Simulation summary

Q: What does PET-OMat-S (machine-learned potential) give for FeNiO4Pd2 (No. 12) (remark: without LO-TO splitting)?
A: The top zone-centre optical mode is 641 cm-1.